Calculated properties

[r2SCAN ΔSCF on r2SCAN+rVV10 geometries] hydroxylated anatase TiO2 (001) facet with 4.7 singly coordinated OH groups per nm², Cl atom (bonded to Zr, and to Ti of the surface; one of 3 alike) of intact adsorbed ZrCl4, coverage 0.78 per nm² (remark: its lab check passed, but had no case like this; the real surface's full reconstruction is left out): Cl 2p3/2 core-level binding energy (CLBE, from the surface's pre-adsorption vacuum level, aligned to one measured peak) = 204.05 eV
[HSE06 on r2SCAN geometries] BAs (No. 216), nitrogen on the arsenic sublattice at the As-core 30° Shockley partial dislocation, Burgers vector 1/6⟨112⟩, line along ⟨110⟩, glide plane (111), core structure: glide set, with its core atoms paired along the line, one defect per 13.5 Å of line (remark: not checked against measurements): equilibrium charge state q at the dislocation core for EF = E_VBM + Eg/2 = -2 e, equilibrium charge state q in the bulk for EF = E_VBM + Eg/2 = 0.00 e
[DD-r2SCAN] diamond cubic Si (Fd-3m), Ga on Si's site next to Sn on Si's site, in its lowest form at each charge (remark: one charge would lose its carrier to a band): (+1/0) defect level above the top of the valence band = -0.10 eV, pressure coefficient of the (+1/0) transition level relative to the valence band maximum = -2 meV/GPa, pressure derivative of the (+1/0) level depth below the conduction-band minimum = -15 meV/GPa
[PBEsol on r2SCAN+rVV10 geometries] Pca2_1 Hf0.5Zr0.5O2 (010) slab in vacuum (6 cation layers), polar axis c, Hf and Zr in alternate planes, with 1 × (O replaced by 2 Cl) on each face per 27 Å² cell (remark: not checked against measurements; the bare film is only metastable): total-energy change per oxygen atom of the bare film replaced by 2 Cl, with uptake of HCl and release of H2O (exothermic if negative) = -1.404 eV
[r2SCAN] amorphous phase of In-Ga-Zn-O with 1:2:1 cation stoichiometry, O atom (bonded to 2 Ga and 1 Zn at 1.89 to 1.98 Å), defect-free, quenched sample 8 (remark: such values missed their lab check; a learned potential made the glass): C_Q(¹⁷O) = 4.07 MHz, quadrupolar asymmetry = 0.33
[r2SCAN-D4//ωB97X-D3(BJ)] SiH(CH2CH3)(CH3)2 + Zn(C2H5)2 → SiH(CH2CH3)2(CH3) + Zn(C2H5)(CH3) (gas-phase ligand exchange) (remark: not checked against measurements): enthalpic barrier at 298 K from infinitely separated reactants along the singlet reaction path = 172.2 kJ/mol
[r2SCAN] AlN, Al self-interstitial (Al_i), net spin 1 μB at charge 0 and 0 μB at charge -1, in a metastable form at charge 0 (remark: this method missed its lab check): (0/−1) defect level above the top of the valence band = 4.46 eV, (0/−1) defect level below the bottom of the conduction band = 0.45 eV
[transition-state theory on RPBE//r2SCAN+rVV10] otherwise clean GaP(110), reaction AsHC(CH3)3* → AsH* + H* + CH2C(CH3)2(g) (β-hydride elimination; the group's β H atom goes to a surface P atom that is bonded to its site) at two bonded surface atoms (Ga-AsHC(CH3)3 and P-H), 1.25 nm² cell (remark: not checked against measurements; a lower path may exist): log k (base 10, s⁻¹), 400 °C = -1.3, log k (base 10, s⁻¹), 550 °C = 1.7, log k (base 10, s⁻¹), 700 °C = 3.8
[ωB97X-D3(BJ)] reactant complex of the gas-phase protolysis Rh(CH2CHCHCH2)Cp + CH3C(O)OH → Rh(CH2CHCHCH2)(CH3C(O)O) + CpH, singlet: rhodium–carbon distance for the bond that the reaction cleaves = 2.20 Å, Mayer bond index of the Rh-C bond that the reaction cleaves = 1.98, hydrogen–oxygen distance for the bond that the reaction cleaves = 0.99 Å, Mayer bond index of the H-O bond that the reaction cleaves = 0.90, separation of the rhodium and oxygen atoms between which the reaction forms a bond = 3.45 Å, Mayer bond order of the Rh–O bond formed in the reaction = 0.00
[PBEsol] single W adatom on the Ru(0001) surface whose outermost layer is one-quarter Sb (remark: the same calculation in r2SCAN+rVV10 missed its lab check on metal adatoms; the adatom is metastable, as it's lower once it enters or rearranges the surface; the added element's arrangement is assumed): energy of adsorption from the free atom (negative for stable adsorption) = -6.754 eV
[optB88-vdW//rev-vdW-DF2] the reaction COOH* → CO* + OH* on Si-terminated ZrSi2(021) (axes c < a < b) (remark: the same calculation in rev-vdW-DF2 missed its lab check; the barrier may be too low, as DFT didn't follow the whole path): activation energy from the adsorbed reactant = 0.67 eV
[LDA] Ruddlesden-Popper-type Ba3Hf2O7, (001) film at -2% biaxial strain, space group Ccce, the ideal Ruddlesden-Popper cell's axes a ≤ b (remark: the same calculation in r2SCAN+rVV10 missed its lab check; r2SCAN+rVV10 missed a lab check of how strain shifts anatase's soft mode): frequency of the soft mode polarized along a = 120 1/cm, soft TO mode frequency for E ∥ b = 120 1/cm, soft-mode frequency ωs in the c direction = 141 1/cm, soft-mode fraction of the ionic dielectric tensor component ε_ion,aa = 0.14, fraction of the b-axis ionic permittivity due to the soft mode = 0.14, soft-mode share of the c-axis lattice permittivity = 0.20
[r2SCAN+rVV10] amorphous SiO2 with 4.1 × 10¹⁴ F atoms/cm², band of the Si-F stretch of F bonded to Si (4 modes per cell), 1.5 nm² cell (remark: one small patch, and a learned potential made the glass): bond length averaged over the stretching bonds = 1.571 Å, Cartesian harmonic force constant k coupling the two atoms along their bond = 33.4 eV/Å²
[binary-encounter-Bethe (BEB) theory on Hartree-Fock orbitals with an ωB97M-V threshold] gaseous WCl5(OH), name: pentachloro(hydroxo)tungsten (remark: not checked against measurements): ⟨σ_ion v⟩ for Maxwellian electrons at kT_e = 2 eV = 2.8e-16 m³/s
[r2SCAN] R3m phase of InGaZnO4 with lanthanum impurities occupying 6.25% of the indium lattice sites (7.7×10²⁰ per cm³), crystal with Ga and Zn in separate layers, periodic array of neutral dopants, at the undoped r2SCAN lattice (remark: not checked against measurements): mean linear strain ε_lin if the fixed-cell constraint were released = 0.267 %, fractional change in the c lattice constant if the supercell were relaxed = -0.124 %, lattice strain perpendicular to the c axis upon cell relaxation = 0.463 %, doping-induced linear strain coefficient β (ε = βN) = 3.49 Å³, theoretical shift in band-gap energy when only the dopants' lattice strain is included = -0.021 eV
[LAK on r2SCAN geometries] amorphous Ga-Zn-O with Ga:Zn = 5:1, Ga atom (bonded to 4 O; 3.59 Å from the defect) at an O vacancy holding one H (charge -1; as H on metal; the missing O was bonded to 3 Ga; nearest metals Ga at 1.8 Å, Ga at 1.8 Å, Ga at 1.9 Å, Zn at 3.6 Å and Ga at 3.6 Å) (remark: such values missed their lab check; a learned potential made the glass; metals trap two of the electrons): ⁷¹Ga quadrupolar coupling constant C_Q = 9.6 MHz
[r2SCAN] InGaZnO4 in the amorphous state, In atom (neighbours O at 2.07, 2.10, 2.17, 2.17 and 2.18 Å; nearest metal Ga at 3.02 Å; 4.96 Å from the defect) at an O vacancy holding one H (charge 0; as H on metal; the missing O was bonded to 3 In and 1 Zn; nearest metals Zn at 1.8 Å, In at 2.2 Å, In at 2.4 Å, In at 2.4 Å and Ga at 3.7 Å) (remark: not checked against measurements; a learned potential made the glass; it may ionize in a larger cell; this method's Ga and In couplings were 30 to 70% too small in two measured radicals; the isotropic part lacks core polarization; this form is never the stable one in HSE06): Fermi contact term for ¹¹⁵In = 103 MHz, ¹¹⁵In hyperfine coupling tensor principal component (smallest in magnitude) = 100 MHz, ¹¹⁵In HFCC (intermediate-magnitude principal component) = 100 MHz, largest-magnitude eigenvalue of the In-115 hyperfine matrix = 110 MHz
[r2SCAN] substitutionally Al-doped w-CdSe (P6₃mc), Al_Cd at 1.39% site fraction of the Cd sublattice, 2.4×10²⁰ cm⁻³, periodic array of neutral dopants, at the undoped r2SCAN+rVV10 lattice, no spin-orbit coupling (remark: not checked against measurements): band velocity at EF normalised to the undoped value after correction for band folding by the dopant array = 1, fraction of spectral weight remaining in the unfolded band at the Fermi surface (FS) = 98 %, Al character of the band at the Fermi surface = 0.6 %, pre-doping band weight on the replaced atom at EF = 0.7 %
[rev-vdW-DF2//r2SCAN+rVV10] octafluorocyclobutane adsorbed on bare In0.5Ga0.5As(110), coverage 0.69 per nm², intact (remark: the same calculation in r2SCAN+rVV10 missed its lab check; the alloy is an ordered stand-in): binding energy to the surface (negative if bound) = -0.29 eV
[PBEsol ΔSCF on r2SCAN+rVV10 geometries] bare (010)-oriented β-Ga2O3 surface, Cl atom (in Cl3Ti; bonded to Ti) of the adsorbed product of the step TiCl4 → TiCl3* + Cl*, coverage 0.73 per nm² (remark: not checked against measurements; the surface is metastable, as it has a lower form; the product may have lower forms): chemical shift ΔEb of the chlorine 2p3/2 binding energy relative to chlorine bonded to titanium in TiCl4 vapour = -1.04 eV
[r2SCAN] amorphous In-Ga-Zn oxide (In:Ga:Zn = 1:1:2), O atom (bonded to 3 In and 1 Zn; 2.57 Å from the defect) at an O vacancy (charge 0; the missing O was bonded to 1 In, 1 Ga and 2 Zn; nearest metals Ga at 1.6 Å, In at 1.6 Å, Zn at 2.7 Å, Zn at 2.9 Å and Ga at 3.1 Å) (remark: such values missed their lab check; a learned potential made the glass): C_Q(¹⁷O) = -2.04 MHz, quadrupolar asymmetry = 0.81
[harmonic transition-state theory on r2SCAN+rVV10//rev-vdW-DF2] the reaction SiHCl3* → SiHCl2* + Cl* on Si-terminated MnP-type RhSi(011) (axes b < a < c) precovered with 7.6 Cl per nm², 1.58 nm² cell (remark: the same calculation in rev-vdW-DF2 missed its lab check on clean surfaces' barriers; the layer rearranges into a higher form than its reference, and a lower one may exist; may be too fast, as any rise to the separated fragments isn't counted): lg(k_fwd/s⁻¹) at 200 °C = -11.1, lg(k_fwd/s⁻¹) at 300 °C = -7.1, lg(k_fwd/s⁻¹) at 400 °C = -4.3, log10 γ (reaction probability per gas-phase collision with the surface, no blocking by the layer, 300 °C) = -20.5
[r2SCAN] Ni3Sn4 (No. 12), Ni3Sn4-type structure, axes b < c < a, β = 105°, in shear on (001) along [010], other stresses relaxed: length of the most stretched Ni–Ni bond at 0% shear strain = 2.644 Å, length of the most stretched Ni–Ni bond at 1.4% shear strain = 2.660 Å, length of the most stretched Ni–Ni bond at 3.5% shear strain = 2.686 Å, length of the most stretched Ni–Ni bond at 7% shear strain = 2.737 Å, length of the most stretched Ni–Ni bond at 10.5% shear strain = 2.800 Å, length of the most stretched Ni–Ni bond at 14% shear strain = 2.876 Å
[HSE06] InAlP2 (P-4m2), H on P's site: distance between H and its nearest neighbor Al in the +2 charge state = 1.70 Å, Δr(H) from the lattice site, q = +2 = 0.76 Å, distance between H and its nearest neighbor Al in the 0 charge state = 1.87 Å, Δr(H) from the lattice site, q = 0 = 1.29 Å, distance between H and its nearest neighbor Al in the -1 charge state = 1.77 Å, Δr(H) from the lattice site, q = -1 = 1.19 Å
[r2SCAN] amorphous In-Zn-O with In:Zn = 1:5, Zn atom (bonded to 4 O; 2.32 Å from the defect) at an O vacancy (charge +2; the missing O was bonded to 1 In and 2 Zn; nearest metals In at 2.1 Å, Zn at 2.3 Å, Zn at 2.4 Å, Zn at 3.1 Å and Zn at 3.1 Å) (remark: such values missed their lab check; a learned potential made the glass; the sign means little, as η is near 1): zinc-67 quadrupolar coupling C_Q = 31.3 MHz, quadrupolar asymmetry = 0.90
[r2SCAN] amorphous In-Ga-Zn oxide (In:Ga:Zn = 2:1:2), Ga atom (bonded to 4 O; 3.84 Å from the defect) at two interstitial H from a split H2 (charge 0; as one H on metal and a hydroxyl; the metals nearest to either H are In at 1.9 Å, Zn at 2.4 Å, Zn at 2.4 Å, Zn at 2.5 Å and Zn at 2.5 Å) (remark: not checked against measurements; a learned potential made the glass; with the core hole its sign may differ): Ga 1s binding energy shift without final-state effects, relative to the Ga average in the defect-free film = 0.12 eV, initial-state ΔBE(Ga 1s) vs. the same atom without the defect = 0.00 eV
[PBEsol ΔSCF on r2SCAN geometries] C-type Y2O3, Al–O complex (Al_Y–O_i), charge +2, on the Y site with 6 O at 2.25 to 2.33 Å, atom: Y with 6 O at 2.19 to 2.69 Å, 3.6 Å from the defect (remark: such values missed their lab check, which had only other elements): ΔEB(Y 3d) relative to the same site in the perfect lattice = 0.85 eV, Y 3d BE shift referenced to the mean over Y sites in the pristine host = 0.82 eV
[TASK on r2SCAN+rVV10 geometries] wurtzite AlN(0001) film sandwiched between Ti-terminated TiN(111) electrodes under short-circuit conditions, 8 cation planes thick, rock-salt TiN strained to fit the film, abrupt single-domain model, with 2/3 N added for each outermost cation at its top interface, polarized away from the top interface (remark: not checked against measurements; an electrode reconstructed; sensitive to spin in the reference capacitor): n-type Schottky barrier shift at the top interface with respect to the stoichiometric case = 1.19 eV
[rev-vdW-DF2] reaction Co(tmeda)Cl2* → Co(tmeda)Cl* + Cl* on Si-terminated CoSi2(111) precovered with 6.1 Co per nm², 1.49 nm² cell, tmeda: tetramethylethylenediamine (remark: the saddle has no imaginary mode on a rigid slab): transition-state Co–Cl bond length for the bond being broken = 2.68 Å, q_ads(TS), net Bader charge = -0.36 e, ZPE correction to the forward barrier = 0.00 eV
[HSE06] baddeleyite-type HfO2, Nb–O complex (Nb_Hf–O_i), charge -2, spin 1/2, about C1 symmetry, nucleus: Hf with 8 O at 2.07 to 2.53 Å, 3.37 Å from the atom with the most spin (remark: hardly checked against measurements for such a metal; the isotropic part lacks core polarization): isotropic hyperfine coupling constant of ¹⁷⁷Hf = 21.0 MHz, ¹⁷⁷Hf dipolar HFC A_dip (A∥ = A_iso + 2A_dip) = -0.40 MHz
[TASK on r2SCAN geometries] V-doped 4H-SiC (P6₃mc, 1.3×10²¹ cm⁻³, 2.78% of C sites substituted), periodic array of neutral dopants, site beside 4 Si (hexagonal), at the undoped r2SCAN lattice, site symmetry m, no spin-orbit coupling (remark: not checked against measurements; another form is close in energy, and other methods may prefer it): theoretical mean energy of the 2nd-lowest majority-channel V d in-gap level relative to the valence band top = 1.61 eV, theoretical bottom of the second-lowest majority-spin V d level in the gap (above the valence band edge) = 1.36 eV, theoretical top of the second-lowest majority-spin V d level in the gap (above the valence band edge) = 1.80 eV, occupancy of the next-to-lowest majority-spin V d level within the gap = 100 %, share on V of the second-lowest majority-spin V d level in the gap = 70 %
[ωB97M-V/SMD//B3LYP-D4] the aqueous cleavage of the Si-C bond of SiF3-C6H5 (a cluster model of a low-k film, as made or after a plasma) by acid hydrolysis with H3O⁺, 3 further explicit waters, etchant at 1 mol/L, an alternative to the lowest path found, associative path (remark: this method missed its lab check; probably too high, as the hydronium must stay beside the bond): Gibbs free energy barrier at 25 °C (largest rise from the reactants or any preceding minimum) = 153.0 kJ/mol